Calculated properties

Task: estimate the HSE06+BSE result for K₂TlTaSe₄ (I4̄2m) ((001)-plane biaxial strain: -2.4%).
Answer: binding energy Eb of the lowest-energy direct exciton 0.433 eV